Computed values

Compound & System & Theory & Remark & Result \\
\hline
a-Si₃N₄ surface bearing 4.3 NH₂ groups and 4.3 NH groups per nm² & TiI4 adsorbed, surface cell area 1.16 nm², p = 10 Pa & transition-state theory on r2SCAN+rVV10 & not checked against measurements; one patch of a glass that a learned potential made; the slab has a lower form & log10 of the equilibrium site occupancy (fraction of sites) by the intact molecule at 250 °C, neglecting reactions -2.6 \\
bare Ru(0001) slab & tricarbonyl(2,3-dimethylbutadiene)ruthenium adsorbed on a full inhibitor layer of (dimethylamino)trimethylsilane (bound by SiMe3(NMe2) → SiC5H14N* + ½ H2; 1.9 per nm²), less one molecule per cell,, surface cell area 1.57 nm², p = 10 Pa & transition-state theory on optB88-vdW//r2SCAN+rVV10 & not checked against measurements; with estimated vibrations & log10 of the equilibrium site occupancy (fraction of sites) by the intact molecule at 250 °C, neglecting reactions 0.0 \\
SiOCH, modeled as methylated amorphous SiO₂ with 2.8 Si-CH₃ and 1.4 OH per nm² & bis(ethylcyclopentadienyl)ruthenium adsorbed on a full inhibitor layer of HCOOH (bound by HCOOH + OH* → CHO2* + H2O; 1.4 per nm²), surface cell area 1.45 nm², p = 10 Pa & transition-state theory on optB88-vdW//r2SCAN+rVV10 & not checked against measurements; one patch of a glass that a learned potential made; the slab may have a lower form; with estimated vibrations & log10 of the equilibrium site occupancy (fraction of sites) by the intact molecule at 250 °C, neglecting reactions -6.4 \\
bare W(110) & (ethylcyclopentadienyl)(pyrrolyl)ruthenium adsorbed, 1.13 nm² cell, gas at 10 Pa & transition-state theory on rev-vdW-DF2//r2SCAN+rVV10 & this method missed its lab check on desorption; crowded by its periodic images; the adsorbed molecule has a nearly broken bond & log10 of the equilibrium site occupancy (fraction of sites) by the intact molecule at 250 °C, neglecting reactions 0.0 \\
amorphous Al2O3 with 7.2 OH per nm² & MoO2Cl2 adsorbed on a full inhibitor layer of ethanol (bound by EtOH + OH* → C2H5O* + H2O; 5.4 per nm²), less one molecule per cell,, 1.11 nm² cell, gas at 10 Pa & transition-state theory on HSE06-D3(BJ)//r2SCAN+rVV10 & not checked against measurements; one patch of a glass that a learned potential made; the slab has a lower form; with estimated vibrations & log10 of the equilibrium site occupancy (fraction of sites) by the intact molecule at 400 °C, neglecting reactions -7.2 \\